DFT results

Compound  Symmetry  System  Functional  Remark  Result  measured
alpha-Fe  -  relaxed from bcc  PBE  -  density of electronic states g(E) within roughly 0.2 eV on either side of the Fermi level 0.968 states/eV per atom; average electron speed at the Fermi level 3.954 10⁵ m/s; spin polarization near E_F 45.98 %; polycrystalline shear modulus in the Voigt-Reuss-Hill approximation 82.76 GPa; Young's modulus (Voigt–Reuss–Hill average) 216.5 GPa; maximum local spin moment 2.191 Bohr magnetons  shear modulus = 81.6 GPa (293 K), Young's modulus = 197 GPa (refined iron), ordered moment = 2.2 μB (for Fe, polarized neutron diffraction)
β-Sn  -  uniaxially strained by -1.6% along [110]  PBE  -  density of electronic states g(E) within roughly 0.2 eV on either side of the Fermi level 0.499 states/eV per atom; average electron speed at the Fermi level 12.38 10⁵ m/s; ΔE vs. the undeformed cell 1.305 meV atom⁻¹; σ (uniaxial, tension positive) -1.006 GPa  -
HfWMo2N4 (hafnium tungsten molybdenum nitride)  P2/m  at p = 8 GPa  LDA  -  density of electronic states g(E) within roughly 0.2 eV on either side of the Fermi level 0.434 states/eV per atom  -
CrTiCN  R3m  -  revTPSS  not the ground state  density of electronic states g(E) within roughly 0.2 eV on either side of the Fermi level 0.511 states/eV per atom; average electron speed at the Fermi level 3.352 10⁵ m/s; spin polarization near E_F 42.31 %; maximum local spin moment 2.181 Bohr magnetons  -
WSSe  P2/m  -  vdW-DF-C09  -  density of electronic states g(E) within roughly 0.2 eV on either side of the Fermi level 0.391 states/eV per atom  -
purple plague (AuAl2)  Fm-3m  at 3 GPa  PBE  -  density of electronic states g(E) within roughly 0.2 eV on either side of the Fermi level 0.301 states/eV per atom; average electron speed at the Fermi level 11.00 10⁵ m/s  -
VNb2CN2  P-6m2  keeping the TaNb2CN2 lattice  PBEsol  -  density of electronic states g(E) within roughly 0.2 eV on either side of the Fermi level 0.478 states/eV per atom; directionally averaged bare plasma frequency 3.534 eV; intraband plasma energy for polarisation parallel to the basal plane 4.201 eV; product of resistivity and electron mean free path, averaged over directions 15.34 10⁻¹⁶ Ω m²; ρλ figure of merit for basal-plane transport 10.93 10⁻¹⁶ Ω m²; bulk resistivity × MFP, c direction 79.35 10⁻¹⁶ Ω m²  -
Si3Ge2Sn  P3m1  -  PBEsol  -  density of electronic states g(E) within roughly 0.2 eV on either side of the Fermi level 0.084 states/eV per atom  -
NiSi (nickel silicide)  Pmmn  biaxial ε_∥ = +2.4%, (100) plane  SCAN  -  density of electronic states g(E) within roughly 0.2 eV on either side of the Fermi level 0.253 states/eV per atom; average electron speed at the Fermi level 5.917 10⁵ m/s  -
Ru2CoNi  P-6m2  -  SCAN  -  density of electronic states g(E) within roughly 0.2 eV on either side of the Fermi level 0.921 states/eV per atom; average electron speed at the Fermi level 3.696 10⁵ m/s; spin polarization near E_F 16.68 %; maximum local spin moment 1.565 Bohr magnetons  -
MgZnCu intermetallic  Imma  uniaxial ε_[100] = +3.6%, ε_⊥ = 0  r2SCAN  -  density of electronic states g(E) within roughly 0.2 eV on either side of the Fermi level 0.227 states/eV per atom  -
TiBr3 (titanium bromide)  -  two-dimensional (2D) nanosheet, uniaxial ε = +1.5% along the shortest lattice translation  PBE  -  density of electronic states g(E) within roughly 0.2 eV on either side of the Fermi level 0.525 states/eV per atom; spin polarization near E_F 99.98 %; maximum local spin moment 0.746 Bohr magnetons; ΔE vs. the undeformed cell 0.934 meV atom⁻¹; uniaxial stress (tension positive) 0.346 N/m  -
RuCoIrSi6 (ruthenium cobalt iridium silicide)  I4mm  -  PBEsol  -  density of electronic states g(E) within roughly 0.2 eV on either side of the Fermi level 0.435 states/eV per atom  -
NaTl-type LiZn  Fd-3m  -  PBEsol  -  density of electronic states g(E) within roughly 0.2 eV on either side of the Fermi level 0.304 states/eV per atom; average electron speed at the Fermi level 10.21 10⁵ m/s  -
CdZn9 intermetallic  Amm2  -  LDA  doubtful: the k-mesh, or the interpolation on it, may be too coarse  density of electronic states g(E) within roughly 0.2 eV on either side of the Fermi level 0.253 states/eV per atom  -
Zr2WTiSi4 (zirconium tungsten titanium silicide)  Pm  -  PBEsol  -  density of electronic states g(E) within roughly 0.2 eV on either side of the Fermi level 0.516 states/eV per atom  -
TiIrSi2 (titanium iridium silicide)  Pmc21  -  PBEsol  doubtful: the average over energy may be far from the value at the Fermi level itself, and can even change the other way  density of electronic states g(E) within roughly 0.2 eV on either side of the Fermi level 0.609 states/eV per atom  -
AlBNP  Cm  uniaxial ε_[001] = +1%, ε_⊥ = 0  revPBE  -  density of electronic states g(E) within roughly 0.2 eV on either side of the Fermi level 0.132 states/eV per atom; ΔE vs. the undeformed cell 0.998 meV atom⁻¹; σ (uniaxial, tension positive) 2.594 GPa  -
Hf4PtSi3 (hafnium platinum silicide)  Pm  biaxial ε_∥ = +1.5%, (001) plane  PBE  -  density of electronic states g(E) within roughly 0.2 eV on either side of the Fermi level 0.591 states/eV per atom; ΔE vs. the undeformed cell 5.927 meV atom⁻¹; mean in-plane normal stress in the tension-positive convention 3.473 GPa  -
MoFeSn  P63/mmc  -  PBE  -  density of electronic states g(E) within roughly 0.2 eV on either side of the Fermi level 0.788 states/eV per atom; maximum local spin moment 2.108 Bohr magnetons  -
NbMoS2Se2  P-6m2  biaxial ε_∥ = -3%, (0001) plane  GFN1-xTB (tight binding)  doubtful: it relaxed to a cell whose proportions differ from the given one's by over 8%  density of electronic states g(E) within roughly 0.2 eV on either side of the Fermi level 0.867 states/eV per atom; ΔE vs. the undeformed cell 15.36 meV atom⁻¹; mean in-plane normal stress in the tension-positive convention -4.885 GPa  -
Cu3Au-type Ni3Pt  -  -  PBE  -  density of electronic states g(E) within roughly 0.2 eV on either side of the Fermi level 1.559 states/eV per atom; average electron speed at the Fermi level 2.661 10⁵ m/s; spin polarization near E_F -67.72 %; maximum local spin moment 0.703 Bohr magnetons  -
Sn2PbSi (tin lead silicide)  Pmm2  +1.5% biaxial strain in (001), no Poisson relaxation  LDA  doubtful  density of electronic states g(E) within roughly 0.2 eV on either side of the Fermi level 0.065 states/eV per atom  -
L12 PdCo3  -  -  PBEsol  -  density of electronic states g(E) within roughly 0.2 eV on either side of the Fermi level 1.154 states/eV per atom; average electron speed at the Fermi level 2.883 10⁵ m/s; spin polarization near E_F -75.36 %; maximum local spin moment 1.818 Bohr magnetons  -